DFT results

## Ti2Se3 (No. 163), neutral Va_Ti defect (site 1 of 3), 40-atom cell
OFR2 results
density of states within about 0.4 eV of the Fermi level: 0.593 states/eV per atom

## Sr5Ge3 (I4/mcm), As substituting for Ge (9-fold site), 1 in 12
rev-vdW-DF2 results
density of states within about 0.4 eV of the Fermi level: 0.431 states/eV per atom